compound	space group	system	theory	remark	result
MgZrPtAg	F-43m	(110) surface, 7.0 Å film	mBEEF	-	electronic DOS in a window of about ±0.2 eV centered on the Fermi energy 0.683 states/eV per atom
RbK2OsO4	No. 119	(1 0 0) face, film 9.5 angstroms in thickness	r²SCAN+rVV10	doubtful: the reference from which the result counts may be unsound	surface energy σ 0.6 J m-2